LAK on r2SCAN geometries gives an In atom (bonded to 5 O; to 6 O without the defect; 2.58 Å from the defect) at an O vacancy holding one H (charge -1; as H on metal; the missing O was bonded to 2 In, 1 Ga and 1 Zn; nearest metals Zn at 1.9 Å, Ga at 2.0 Å, In at 2.6 Å, In at 2.8 Å and Ga at 3.2 Å) in low-density amorphous InGaZnO₄ (5.53 g/cm³) (remark: such values missed their lab check, which had only other elements; a learned potential made the glass; metals trap two of the electrons, and in HSE06 such forms are almost never as stable as charge +1) a C_Q (e²qQ/h) of ¹¹⁵In of 231 MHz.